Calculated properties

the BaGaSbF(101) surface [P4/nmm] (8.3 Å thick layer) was studied in r2SCAN+SOC, where its ionization potential equals 4.0 eV. Within AK13, a neutral Se interstitial (Se_i) in Ca8N4Se [I-4m2] (26-atom simulation cell) is found to have a calculated gap between the highest occupied and lowest unoccupied levels of 0.000 eV. the Ti2Pt3(001) surface [Cmcm] (4.6 Å thick layer) was studied in vdW-DF-cx (remark: doubtful: it includes the strain energy of another functional's geometry), where its surface energy σ equals 2.1 J m⁻². Substitutional Rh on the Ga site (RhGa) in gallium(II) sulfide (GaS) [R-3m] (substitution level 1/14) was studied in TASK, where its net μ_spin per cell equals 2 Bohr magnetons and its largest atomic spin magnetic moment equals 1.214 Bohr magnetons. The (110) facet of protactinium dioxide (PaO2) [Fm-3m] (5.7 Å thick layer) was studied in DFT-r2SCAN, where its vacuum work function equals 1.9 eV. Within AK13, BaRuO4F [C2/m] is found to have a largest atomic spin magnetic moment of 0.540 Bohr magnetons. the Zr3RuO(110) surface [Cmcm] (12.6 Å thick layer) was studied in HSE12 (remark: doubtful: it includes the strain energy of another functional's geometry), where its surface energy σ equals 2.1 J m⁻². Within PET-OMAD-S (machine-learned potential), Ta2RuN3 [P-62m] is found to have a C44 of 132.0 GPa, a Poisson's ratio from the Hill-averaged bulk and shear moduli of 0.322, a longitudinal sound velocity vl (polycrystalline) of 6.191 km s⁻¹, a polycrystalline shear wave velocity of 3.175 km s⁻¹ and a Debye temperature from elastic constants of 478.0 K. Within DFT-r2SCAN, Ca2Pd2Cu [Immm] is found to have an atomic volume of 21 Å³/atom. W2Mo2Si6GeC9 [Cm] (distant dopant pair) was studied in DFT-PBEsol (remark: doubtful: the reference from which the result counts may be unsound), where its pairwise interaction energy ΔE_int (positive = repulsive) equals -0.052 eV. Within DFT-r2SCAN, SrPtPdO6 [P312] is found to have an atomic volume of 14 Å³/atom. A neutral missing C atom (VC) in γ-potassium carbonate (24-atom simulation cell) was studied in DFT-r2SCAN, where its average outward displacement of the defect's nearest neighbors equals -0.393 Å and its max. displacement of host atoms equals 1.232 Å. NbSe2Cl2 [P-1] was studied in r2SCAN+D3(BJ), where its calculated electronic band gap equals 1.2 eV. TaNbC [Pmc21] was studied in DFT-HSE06, where its heat of formation equals -0.7 eV/atom. Within MS-B86bl, the TaAlSi(0001) surface [P3212] (6.7 Å thick layer) is found to have a vacuum work function of 3.9 eV. Within HISS, HfTi2MoN4 [P-3m1] is found to have a calculated electronic band gap of 0.0 eV. Within DFT-r2SCAN, substitutional N on the S site (NS) (site 4 of 5) in Sn2Mo2S7Te [Cm] (substitution level 1/28) is found to have a substitutional energy of 1.3 eV. The (110) surface of PdNi2Zn3 [P4/mmm] (7.8 Å film) was studied in rev-vdW-DF2, where its vacuum work function equals 4.8 eV. Within DFT-HSE06, the Fr3FeF6(110) surface [Fm-3m] (13.5 Å thick layer) is found to have a mean nearest-neighbor separation of 2.263 Å, a distance between the top and bottom atomic planes of the slab of 12.42 Å and a smallest interatomic separation of 1.899 Å. Within MS1, a neutral missing K atom (VK) in KAuS3 [C2/c] (relative to the pure elements, supercell of 30 atoms) (remark: doubtful: it includes the strain energy of another functional's geometry) is found to have an E_f of 3.4 eV. Within DFT (LDA), a neutral O vacancy (site 2 of 4) in CaPbSn2O6 [Amm2] (30-atom cell) is found to have a calculated widest DOS gap near the Fermi level EF of 1.458 eV and a calculated gap between the highest occupied and lowest unoccupied levels of 1.458 eV. A 2D form of PdSnS4 [P2/m] (2L) was studied in DFT (LDA), where its ionization potential equals 6.4 eV. Within DFT-PBEsol, the (0001) facet of samarium oxide (Sm2O3) [P-3m1] (5.8 Å thick layer) is found to have a surface energy σ of 0.8 J m⁻². Within GAM, the (100) surface of NbPt [Pmma] (6.9 Å film) is found to have a DOS within ~0.2 eV of EF of 1.172 states/eV per atom. the V2IrC(11-20) surface [R3m] (7.1 Å thick layer) was studied in DFT-r2SCAN, where its mean nearest-neighbor separation equals 2.095 Å, its distance between the top and bottom atomic planes of the slab equals 5.859 Å and its smallest interatomic separation equals 1.958 Å. Ca substituting for K in KSrSb [P63/mmc] (1 in 16) was studied in PET-OMat-S (machine-learned potential), where its substitutional energy equals 0.1 eV. Within r2SCAN+D3(BJ)-ATM, substitutional Sb on the Se site (SbSe) (next to 4 Mg) in Mg3Zn4S5Se2 [R3m] (substitution level 1/6) is found to have a net μ_spin per cell of 1 Bohr magnetons and a largest atomic spin magnetic moment of 0.348 Bohr magnetons. the Rb2PdH2(001) surface [I4/mmm] (12.7 Å thick layer) was studied in HISS (remark: doubtful: it includes the strain energy of another functional's geometry), where its surface energy σ equals 0.1 J m⁻². Ag4TeSeS4 [Cm] was studied in DFT-PBEsol (remark: doubtful: the cell and its end members may not have kept one structure), where its ΔE_mix vs. I4/m Ag4TeSe5 and I4/m Ag4TeS5 equals 3.307 meV/atom. Within DFT-r2SCAN, the Pt4Cu3Sn(100) surface [I4/mmm] (8.0 Å thick layer) is found to have a vacuum work function of 4.9 eV. the PtBiSe(001) surface [P213] (9.7 Å thick layer) was studied in r2SCAN+SOC (remark: doubtful: it includes the strain energy of another functional's geometry), where its surface energy σ equals 0.4 J m⁻². Within SCAN+rVV10, Hf5CdSi4 [P1] (near configuration) is found to have a DOS within ~0.4 eV of EF of 0.468 states/eV per atom.